Calculated properties

Crystal & Case & Functional & Remark & Binding energy (positive if bound) relative to interstitial H 9.0 Å into the Si (Fermi level at the VBM of Si) [eV] & Binding energy (positive if bound) relative to interstitial H 9.0 Å into the Si (Fermi level at mid-gap of Si) [eV] & Binding energy (positive if bound) relative to interstitial H 9.0 Å into the Si (Fermi level at the CBM of Si) [eV] \\
\hline
a Si dangling bond (backed by two O and one Si) with added H near the interface of SiO2 on Si(111) & 1.4 Å into the amorphous SiO2 from interface 1 & HSE06 & one site in one model; a lower structure may be missing; this method missed its lab check & 1.76 & 2.89 & 2.89 \\